Simulation summary

monoclinic CuNi2 (C2/c) | r2SCAN+rVV10 | DOS near EF (about ±0.2 eV) 1.332 states/eV per atom | DOS spin polarization near EF -76.34 % | maximum site-projected spin moment 0.636 Bohr magnetons
orthorhombic KNbO3, W-for-Nb substitution, 1/6 substitution | PET-OMAD-S (machine-learned potential) | substitution energy 1.77 eV